DFT results

When non-crystalline Al-Si-B-Mg-O-N (cation ratio Al:Si:B:Mg = 38:31:16:15, N/(N+O) = 0.3) is calculated with r2SCAN+rVV10 (remark: a learned potential made the glass), the constant-volume specific heat (harmonic approximation, 500 K) is 1.03 kJ/(kg K) and the constant-volume specific heat (harmonic approximation, 600 K) is 1.10 kJ/(kg K).
We ran r2SCAN+rVV10 on non-crystalline NbSiO$_x$ (Nb:Si = 87:13) (remark: a learned potential made the glass; the cells have voids) and found that its constant-volume specific heat (harmonic approximation, 500 K) is 0.602 kJ/(kg K) and its constant-volume specific heat (harmonic approximation, 600 K) is 0.626 kJ/(kg K).
When amorphous In72Sn22Zn6 oxide is calculated with r2SCAN+rVV10 (remark: a learned potential made the glass), the volumetric mass density is 6.74 g/cc.
We ran r2SCAN+rVV10 on non-crystalline As–Sb–Te (38 at.% As, 23 at.% Sb and 39 at.% Te) (remark: a learned potential made the glass; this method failed its lab check; its conductivities tend to be low) and found that its thermal conductivity (Allen-Feldman, 600 K) is 0.141 W/m·K.
When amorphous Si64Mg29Al7 oxide is calculated with r2SCAN+rVV10 (remark: a learned potential made the glass), the mean Z*_Al is 2.66 e, the mean Z*_Mg is 2.02 e, the mean Z*_O is -1.67 e and the mean Z*_Si is 3.15 e.
We ran r2SCAN+rVV10 on amorphous B44Ge36Si20 oxide (remark: a learned potential made the glass) and found that its amorphous limit of thermal conductivity (Cahill–Pohl) at 300 K is 0.76 W/m·K, its glass-limit thermal conductivity from Cahill's formula for T ≫ Θ$_D$ is 0.82 W/m·K, its longitudinal acoustic (LA) sound velocity v$_{LA}$ is 3.99 km/s and its shear wave velocity is 2.37 km/s.
We ran r2SCAN+rVV10 on non-crystalline Si$_{0.53}$B$_{0.36}$Zr$_{0.11}$O$_x$ (remark: a learned potential made the glass) and found that its mass per unit volume is 2.482 g/cc, its elastic modulus is 53.354 GPa, its average cation coordination number is 3.816, its bond length (mean) is 1.613 Å and its per-atom formation energy is -2.886 eV atom⁻¹.
We ran r2SCAN+rVV10 on non-crystalline Si-Y-B-O-N (cation ratio Si:Y:B = 77:18:5, N/(N+O) = 0.43) (remark: a learned potential made the glass) and found that its constant-volume specific heat (harmonic approximation, 100 K) is 0.203 kJ/(kg K), its constant-volume specific heat (harmonic approximation, 150 K) is 0.333 kJ/(kg K), its constant-volume specific heat (harmonic approximation, 200 K) is 0.445 kJ/(kg K), its constant-volume specific heat (harmonic approximation, 250 K) is 0.540 kJ/(kg K), its constant-volume specific heat (harmonic approximation, 300 K) is 0.620 kJ/(kg K) and its constant-volume specific heat (harmonic approximation, 400 K) is 0.739 kJ/(kg K).